First-principles data

At the PW91 level, the (100) surface of TiNbB2 (Pmn21) (9.3 Å film) shows a density of states within about 0.2 eV of the Fermi energy of 0.538 states/eV per atom.